AlIr$_3$Zr$_2$ in #194 was studied in r2SCAN, where its principal EFG component V$_{zz}$ at the Ir site equals -23.7 ×10²¹ V/m² and its Ir quadrupolar asymmetry parameter η$_Q$ equals 0.56.
Within r2SCAN with HSE06 band edges, Ti on Zr's site in Zr3TiO8 in I-42m (site 4d at 0 0.5 0.25, in the growth that favours it most) (remark: further charges may be stable) is found to have a formation energy ΔE$_f$ with the Fermi level at the center of the bandgap of 0.17 eV.
Au$_3$Rh$_2$Ba$_8$ in #12 was studied in r2SCAN, where its principal EFG component V$_{zz}$ at the Rh site equals 2.73 ×10²¹ V/m² and its Rh quadrupolar asymmetry parameter η$_Q$ equals 0.89.
Within r2SCAN, the Cu$_{Hf}$ defect in melt-quenched amorphous Hf$_{33.33}$O$_{66.67}$ (site-averaged, E$_F$ at VBM, μ from fcc Cu and hcp Hf) (remark: the same calculation in HSE06 failed its lab check; a learned potential made the glass) is found to have an E$_{form}$ for charge state -1 of 11.49 eV, an E$_{form}$ for charge state -2 of 12.74 eV and an E$_{form}$ for charge state -3 of 15.51 eV.
Within r2SCAN+rVV10, the niobium arsenide (001) [I4$_1$md]/SrMg$_2$Bi$_2$(0001) [P$\bar{3}$m1] interface (remark: this method failed a lab check: work of separation) is found to have a work of separation W$_{sep}$ of 0.61 J m-2.
Ag$_2$RbCs$_3$F$_9$ in #164 was studied in r2SCAN shifted to the HSE06 gap, where its absorption coefficient at 589 nm from direct transitions equals 47 per μm.
Within r2SCAN, Zn$_3$Pt$_2$ in #12 is found to have a principal EFG component V$_{zz}$ at the Pt site of -13.5 ×10²¹ V/m² and a Pt quadrupolar asymmetry parameter η$_Q$ of 0.34.
Al$_4$Ga$_3$AuCa$_2$ in #115 was studied in r2SCAN, where its absolute value of eQV_zz/h at the gold nucleus equals 247 MHz and its highest nuclear quadrupole resonance frequency of gold equals 123 MHz.
Within r2SCAN, ordered Ba$_{0.5}$Sr$_{1.5}$Au in #12 is found to have a principal EFG component V$_{zz}$ at the Ba site of -4.22 ×10²¹ V/m², a Ba quadrupolar asymmetry parameter η$_Q$ of 0.89, an absolute value of eQV_zz/h at the barium nucleus of 24.1 MHz and a highest nuclear quadrupole resonance frequency of barium of 13.5 MHz.
Within r2SCAN, InPt$_2$Ba in #194 is found to have a visible light transmittance of a 10 nm film of 43 %.
Within r2SCAN, the 193Ir Mössbauer spectrum of Sc5IrPt4 in P4/mmm is found to have a ΔE$_Q$(Ir) of -0.01 mm/s.
The 197Au Mössbauer spectrum of AuPd$_9$Mg$_2$ in #123 was studied in r2SCAN, where its ΔE$_Q$(Au) equals 0.09 mm/s, its principal EFG component V$_{zz}$ at the Au site equals 0.81 ×10²¹ V/m² and its Au quadrupolar asymmetry parameter η$_Q$ equals 0.00.
Within r2SCAN + SOC, ZrCrKS$_4$ in #6 is found to have a m$_{orb}$(Cr) for M ∥ [103] of -0.016 μB and a μ$_{orb}$ of Cr (spins ∥ b) of -0.015 μB.
Within r2SCAN + SOC, IrMn$_5$Ti$_6$ in #71 is found to have a magnetocrystalline anisotropy energy per unit volume of 0.055 MJ/m³ and a magnetocrystalline anisotropy energy of 0.011 meV per magnetic atom.
Within HSE06 + SOC, 3R-calcium digermanide is found to have a σ/τ at zero doping and T = 300 K of 71 ×10¹⁸ per Ω m s, a σ/τ at zero doping and T = 600 K of 72 ×10¹⁸ per Ω m s and a σ/τ at zero doping and T = 900 K of 74 ×10¹⁸ per Ω m s.
IrAlSrO$_6$ in #149 was studied in HSE06, where its calculated E$_g$ (direct) equals 0.99 eV.